Simulation summary

formula & symmetry & case & method & remark & formation energy E$_{f}$ [eV] \\
\hline
triclinic AlInO$_{3}$ & P1, No. 1 & neutral In$_{\mathrm{Al}}$ center (4-fold site), 30-atom cell, chemical potentials of the pure elements & PET-OMat-S (machine-learned potential) & - & 3.57 \\
In5AlN6 & P3m1 & neutral Al-on-In antisite (site 2 of 5), 36-atom cell, from the pure elements & GGA-PBE & - & -2.76 \\
orthorhombic Na$_{2}$SeO$_{4}$ & Fddd, No. 70 & neutral V$_{\mathrm{Se}}$ center, 28-atom cell, chemical potentials of the pure elements & MACE-MPA-0 (machine-learned potential) & - & 11.08 \\
NaS & P31m & neutral S vacancy (site 2 of 2), 36-atom cell, S-rich & MACE-MPA-0+D3(BJ) (machine-learned potential) & - & 0.99 \\
BaSrSi4 & I-4m2 & neutral Sr vacancy, 30-atom cell, from the pure elements & GGA-PBEsol & - & 3.73 \\
cubic AlGa$_{3}$N$_{4}$ & P-43m, No. 215 & neutral Ga$_{\mathrm{Al}}$ center, 32-atom cell, chemical potentials of the pure elements & WC & doubtful: it includes the strain energy of another functional's geometry & 1.86 \\
trigonal Al$_{4}$As$_{3}$Bi & P3m1, No. 156 & neutral V$_{\mathrm{As}}$ center (site 1 of 3), 32-atom cell, chemical potentials of the pure elements & GGA-PBEsol & - & 3.41 \\
monoclinic GeSiO$_{4}$ & P2$_{1}$/c, No. 14 & neutral Si$_{\mathrm{Ge}}$ center, 36-atom cell, chemical potentials of the pure elements & AM05 & doubtful: it includes the strain energy of another functional's geometry & -3.09 \\
trigonal Co$_{2}$Ir & P-3m1, No. 164 & neutral Co$_{\mathrm{Ir}}$ center, Ir-rich limit, 27-atom supercell & MACE-MPA-0 (machine-learned potential) & not the ground state & -0.29 \\
trigonal TiSSe & P-3m1, No. 164 & neutral Se$_{\mathrm{S}}$ center, 24-atom cell, chemical potentials of the pure elements & LDA & doubtful: it includes the strain energy of another functional's geometry & 0.56 \\
trigonal Si$_{2}$CGe & P3m1, No. 156 & neutral V$_{\mathrm{Si}}$ center (site 5 of 6), 36-atom cell, chemical potentials of the pure elements & GGA-PBEsol & - & 2.84 \\
orthorhombic RbTl$_{5}$Cl$_{5}$Br & Pmmm, No. 47 & neutral V$_{\mathrm{Cl}}$ center (site 1 of 3), 24-atom cell, chemical potentials of the pure elements & GGA-PBE & - & 3.22 \\
trigonal Al$_{2}$Ga$_{2}$N$_{3}$As & P3m1, No. 156 & neutral Al$_{\mathrm{As}}$ center, 32-atom cell, chemical potentials of the pure elements & GGA-PBEsol & doubtful: it includes the strain energy of another functional's geometry & -0.17 \\
trigonal RuZrP & P31m, No. 157 & neutral P$_{\mathrm{Ru}}$ center, 27-atom cell, chemical potentials of the pure elements & GGA-PBEsol & - & 1.03 \\
trigonal Te & P3$_{2}$21, No. 154 & neutral H$_{\mathrm{i}}$ center, 27-atom cell, chemical potentials of the pure elements & GGA-PBEsol & doubtful & 1.00 \\
rhombohedral Sn$_{3}$Si$_{5}$ & R3m, No. 160 & neutral V$_{\mathrm{Si}}$ center (site 3 of 5), Si-rich limit, 32-atom supercell & r2SCAN+rVV10 & doubtful: it includes the strain energy of another functional's geometry & 2.14 \\
cubic Mg$_{2}$Si & - & neutral V$_{\mathrm{Mg}}$ center, Mg-rich limit, 24-atom supercell & PET-OMat-S (machine-learned potential) & - & 1.73 \\
monoclinic GaB$_{2}$AsSb$_{2}$ & Cm, No. 8 & neutral Ga$_{\mathrm{B}}$ center, 30-atom cell, chemical potentials of the pure elements & GGA-PBE & doubtful: it includes the strain energy of another functional's geometry & -0.02 \\
tetragonal NaH & I4/mmm, No. 139 & neutral H$_{\mathrm{i}}$ center, biaxially strained by +0.5% in the (001) plane, supercell of 32 atoms, hydrogen-rich & r2SCAN+rVV10 & doubtful: it includes the strain energy of another functional's geometry & 1.92 \\
hexagonal YBe$_{2}$N$_{2}$Br & P-6m2, No. 187 & neutral V$_{\mathrm{Y}}$ center, 24-atom cell, chemical potentials of the pure elements & MACE-MPA-0 (machine-learned potential) & - & 2.51 \\
orthorhombic P & Cmce, No. 64 & neutral P$_{\mathrm{i}}$ center, 48-atom cell, chemical potentials of the pure elements & r²SCAN & doubtful: it includes the strain energy of another functional's geometry & 3.04 \\
Ge4SnC3 & P3m1 & neutral Ge vacancy (site 4 of 4), 32-atom cell, from the pure elements & GGA-PBE & doubtful & -0.17 \\
trigonal Zn$_{2}$MgCdS$_{4}$ & P3m1, No. 156 & neutral V$_{\mathrm{Zn}}$ center (site 1 of 2), 32-atom cell, chemical potentials of the pure elements & LDA & doubtful: it includes the strain energy of another functional's geometry & 4.22 \\
rhombohedral InKS$_{2}$ & R-3m, No. 166 & neutral In$_{\mathrm{K}}$ center, 28-atom cell, chemical potentials of the pure elements & r²SCAN & doubtful: it includes the strain energy of another functional's geometry & 2.05 \\
monoclinic Bi$_{2}$Sb$_{2}$Se$_{3}$Te$_{3}$ & Cm, No. 8 & neutral H$_{\mathrm{i}}$ center, 30-atom cell, chemical potentials of the pure elements & GGA-PBE & doubtful: it includes the strain energy of another functional's geometry & 1.31 \\
cubic Ga$_{4}$As$_{3}$P & P-43m, No. 215 & neutral Ga$_{\mathrm{P}}$ center, 32-atom cell, chemical potentials of the pure elements & GGA-PBEsol & - & 2.22 \\
PtSSe & C2/m & neutral S vacancy, 36-atom cell, from the pure elements & PBE+D3(BJ) & - & 2.35 \\
rhombohedral Al$_{4}$CuRu & R-3m, No. 166 & neutral V$_{\mathrm{Al}}$ center (4-fold site), 24-atom cell, chemical potentials of the pure elements & r²SCAN & - & 2.58 \\
WS$_{2}$ & - & neutral S$_{\mathrm{W}}$ center in a sheet, S-rich limit, 36-atom supercell & PET-OMat-S (machine-learned potential) & - & 3.31 \\
monoclinic NbTaY$_{2}$O$_{8}$ & C2, No. 5 & neutral V$_{\mathrm{O}}$ center (site 3 of 4), 24-atom cell, chemical potentials of the pure elements & MACE-MPA-0 (machine-learned potential) & - & 6.22 \\
PtPdSi & I-4m2 & neutral O interstitial, under +3% of biaxial strain in the (001) plane, 24-atom cell, from the pure elements & GGA-PBE & doubtful: it includes the strain energy of another functional's geometry & 0.75 \\
delta-MoN & P63mc & neutral N vacancy (site 2 of 2), 32-atom cell, Mo-rich & PET-OMat-S (machine-learned potential) & - & 1.02 \\